First-principles data

Formula; Symmetry; Case; Method; Remark; Result; measured
3C-SiC; -; uniaxially strained by +1.5% along [110]; DFT-PBE; -; "hole conductivity effective mass (directional harmonic mean) 0.487 m_e; energy relative to the unstrained structure 2.911 meV per atom; uniaxial stress σ (positive in tension) 6.471 GPa"; unstrained SiC (3C, F-43m): hole mass 0.45 m_e
rhombohedral Li16Ta2N8O; R-3, No. 148; biaxial ε∥ = -1.5%, (0001) plane; DFT-PBE; doubtful; hole conductivity effective mass (directional harmonic mean) 2.829 m_e; -
monoclinic Li2TaNbO6; C2, No. 5; uniaxially strained by +1.5% along [010]; revPBE; -; hole conductivity effective mass (directional harmonic mean) 1.584 m_e; -
tetragonal CaPbSn2O6; P4/mmm, No. 123; -; DFT-r2SCAN; doubtful; hole conductivity effective mass (directional harmonic mean) 1.701 m_e; -
tetragonal Ba2SrHf3O9; P4/mmm, No. 123; -; DFT-PBE; doubtful; hole conductivity effective mass (directional harmonic mean) 1.261 m_e; -
trigonal Mg6S5Se; P3m1, No. 156; biaxial ε∥ = -1%, (10-10) plane; DFT (LDA); -; hole conductivity effective mass (directional harmonic mean) 0.649 m_e; -
GeC; P63/mmc; -; DFT-r2SCAN; doubtful; hole conductivity effective mass (directional harmonic mean) 0.461 m_e; -
InGaTe2; -; sheet; PW91; -; hole conductivity effective mass (directional harmonic mean) 2.468 m_e; -
monoclinic ZrWO5; Pm, No. 6; -; DFT (LDA); -; hole conductivity effective mass (directional harmonic mean) 1.921 m_e; -
β-Cu2HgI4; I-42m, No. 121; +2.4% uniaxial deformation along [110], cell otherwise fixed; GFN1-xTB (tight binding); -; "hole conductivity effective mass (directional harmonic mean) 1.584 m_e; energy relative to the unstrained structure 2.116 meV per atom; uniaxial stress σ (positive in tension) 0.822 GPa"; -
monoclinic LuTa3O9; P2_1/m, No. 11; biaxial ε∥ = -0.75%, (100) plane; DFT-PBEsol; doubtful; hole conductivity effective mass (directional harmonic mean) 1.121 m_e; -
cubic Be4TeO7; F-43m, No. 216; biaxial ε∥ = -1%, (111) plane; DFT-PBEsol; -; "hole conductivity effective mass (directional harmonic mean) 1.431 m_e; energy relative to the unstrained structure 2.698 meV per atom; mean biaxial stress (tension positive) -4.432 GPa"; -
rock-salt KI; -; -; WC; -; hole conductivity effective mass (directional harmonic mean) 0.996 m_e; -
monoclinic W2MoS6; Cm, No. 8; -; GFN1-xTB (tight binding); -; hole conductivity effective mass (directional harmonic mean) 0.686 m_e; -
monoclinic Ge2SSe; P2_1/m, No. 11; +4.5% shear, axes [100] and [010]; DFT (LDA); -; "hole conductivity effective mass (directional harmonic mean) 0.436 m_e; energy relative to the unstrained structure 6.923 meV per atom; shear stress σs 2.410 GPa"; -
trigonal Mg4CdZnO6; P-3m1, No. 164; +2% uniaxial deformation along [11-20], cell otherwise fixed; DFT-PBEsol; -; "hole conductivity effective mass (directional harmonic mean) 1.240 m_e; energy relative to the unstrained structure 3.215 meV per atom; uniaxial stress σ (positive in tension) 5.399 GPa"; -
trigonal BaTiCO; P3m1, No. 156; -; SCAN; -; hole conductivity effective mass (directional harmonic mean) 2.116 m_e; -
Lu2S3; R-3c; -; optB88-vdW; -; hole conductivity effective mass (directional harmonic mean) 0.509 m_e; -
tetragonal Sr2ZrHfO6; P4mm, No. 99; -; DFT-PBE; doubtful; hole conductivity effective mass (directional harmonic mean) 1.387 m_e; -
tetragonal NaMnAs; P4/nmm, No. 129; -; DFT-PBEsol; doubtful: the gap is so narrow that the bands may be inverted; hole conductivity effective mass (directional harmonic mean) 0.376 m_e; -
CdZn3O4; Amm2; -; WC; doubtful: the gap is so narrow that the bands may be inverted; hole conductivity effective mass (directional harmonic mean) 0.169 m_e; -
triclinic SnSi2GeO8; P1, No. 1; -; r2SCAN+D3(BJ)-ATM; doubtful; hole conductivity effective mass (directional harmonic mean) 3.284 m_e; -
monoclinic YSc3In2N6; Cm, No. 8; uniaxially strained by -1.5% along [100]; DFT-PBE; doubtful; hole conductivity effective mass (directional harmonic mean) 0.598 m_e; -
tetragonal BaCaF4; P4/mmm, No. 123; +3% (001) biaxial strain, out-of-plane dimension fixed; DFT (LDA); doubtful; hole conductivity effective mass (directional harmonic mean) 2.422 m_e; -
monoclinic Si3CO8; C2, No. 5; biaxial ε∥ = +0.75%, (001) plane; GLLB-SC; -; hole conductivity effective mass (directional harmonic mean) 3.176 m_e; -
tetragonal NaBiSSe; I4_1md, No. 109; -; DFT-PBEsol; -; hole conductivity effective mass (directional harmonic mean) 0.128 m_e; -
orthorhombic Ge2N2O; Cmc2_1, No. 36; biaxial ε∥ = +2%, (001) plane; mBJ; doubtful; hole conductivity effective mass (directional harmonic mean) 2.843 m_e; -
orthorhombic GaB3N3P; Pmm2, No. 25; under 2 GPa pressure; GLLB-SC; doubtful; hole conductivity effective mass (directional harmonic mean) 0.487 m_e; -
cubic VFeP; F-43m, No. 216; -; AM05; doubtful: the gap is so narrow that the bands may be inverted; hole conductivity effective mass (directional harmonic mean) 0.988 m_e; -
BaHI; P4/nmm; +1.12% shear strain between [100] and [001]; DFT-r2SCAN; -; hole conductivity effective mass (directional harmonic mean) 0.729 m_e; -
orthorhombic BaSrZrTiO6; Pmm2, No. 25; uniaxially strained by -0.8% along [001]; DFT-PBEsol; -; "hole conductivity effective mass (directional harmonic mean) 1.297 m_e; energy relative to the unstrained structure 0.669 meV per atom; uniaxial stress σ (positive in tension) -1.866 GPa"; -
alpha-Hg2MoO4; -; uniaxially strained by +1.6% along [001]; rev-vdW-DF2; -; "hole conductivity effective mass (directional harmonic mean) 0.559 m_e; energy relative to the unstrained structure 0.704 meV per atom; uniaxial stress σ (positive in tension) 0.964 GPa"; -